First-principles data

gallium zinc oxide (amorphous, 1 Ga per 5 Zn), Zn atom (bonded to 4 O; 2.58 Å from the defect) at interstitial H (charge +1; as a hydroxyl; nearest metals Zn at 2.4 Å, Zn at 2.5 Å, Zn at 2.6 Å, Zn at 2.6 Å and Ga at 2.8 Å) / LAK on r²SCAN geometries (remark: such values missed their lab check; a learned potential made the glass) / ⁶⁷Zn NMR quadrupolar coupling parameter C_Q -17.3 MHz
gallium zinc oxide (amorphous, 1 Ga per 2 Zn), Zn atom (bonded to 4 O at 1.93 to 2.10 Å), melt-quench model no. 5, without defects / HSE06 on r²SCAN geometries (remark: such values missed their lab check; a learned potential made the glass) / ⁶⁷Zn NMR quadrupolar coupling parameter C_Q 35.7 MHz